Calculated properties

Within r2SCAN, V5RuGa2 in P-4m2, tetragonal is found to have a lattice parameter along the a axis of 4.712 angstrom and a c lattice constant of 4.793 angstrom.